Computed values

Compound; Space group; Method; Result; experiment
ZnBeSe2; No. 8; r²SCAN; "ε_∞ 5.93; ε_ionic 2.57; RI 2.44; Δn 0.041; below-gap reflectance 0.175; electronic contribution to the polarizability 11.8 Å³ per formula unit"; -
MnOF; No. 12; HSE06; "ε_∞ 4.09; RI 2.02; Δn 0.601; below-gap reflectance 0.115; electronic contribution to the polarizability 4.05 Å³ per formula unit"; -
FeTa2O6; P42/mnm; HSE06; "ε_∞ 4.86; RI 2.21; Δn 0.096; below-gap reflectance 0.141; electronic contribution to the polarizability 14.1 Å³ per formula unit"; refractive index 2.27 (tapiolite, at 671 nm)
Sr3Sc4O9; No. 146; r²SCAN; "ε_∞ 4.01; ε_ionic 27.7; RI 2.00; Δn 0.045; below-gap reflectance 0.111; electronic contribution to the polarizability 26.2 Å³ per formula unit"; -
C2H5N3NaO4PS; No. 2; HSE06; "ε_∞ 2.62; RI 1.62; Δn 0.227; below-gap reflectance 0.056; electronic contribution to the polarizability 15.8 Å³ per formula unit"; -
SrGeF6; No. 148; r²SCAN; "ε_∞ 1.99; ε_ionic 3.31; RI 1.41; Δn 0.008; below-gap reflectance 0.029; electronic contribution to the polarizability 7.10 Å³ per formula unit"; -
19H-SiC; -; r²SCAN; "ε_∞ 6.62; ε_ionic 3.33; RI 2.57; Δn 0.044; below-gap reflectance 0.194; electronic contribution to the polarizability 3.22 Å³ per formula unit"; SiC (phase not stated): electronic permittivity 6.7 (table mostly at 300 K), refractive index 2.67 (at 589 nm), size of the birefringence 0.043 (single crystal, at 589 nm)
K2PO3F; No. 62; r²SCAN; "ε_∞ 2.18; ε_ionic 3.97; RI 1.48; Δn 0.023; below-gap reflectance 0.037; electronic contribution to the polarizability 7.59 Å³ per formula unit"; -